Crystal	Symmetry	Case	experiment	Functional	Remark	Result
RbSrLaTeO6	F-43m, No. 216	-1.6% biaxial strain in the (111) plane	-	DFT (PBE)	doubtful: the cells may differ in a second way, such as a distortion that only some of them made, so their differences needn't come from the stated change	lattice constant a 8.658 Å; density 5.493 g/cm³; mean distance to the nearest neighbour 2.172 Å; shortest distance from O to its first shell of neighbours 1.959 Å; longest distance from O to its first shell of neighbours 1.965 Å; strain normal to the (111) plane 4.327 %
α-Ti	P63/mmc	-	a = 2.95, c = 4.69 Å (hcp, 298 K), density = 4.51 g/cm³ (α, hcp, 293 K)	DFT (PBE)	-	lattice constant a 2.939 Å; lattice constant c 4.650 Å; density 4.569 g/cm³; mean distance to the nearest neighbour 2.878 Å; shortest distance from Ti to its first shell of neighbours 2.878 Å; longest distance from Ti to its first shell of neighbours 2.939 Å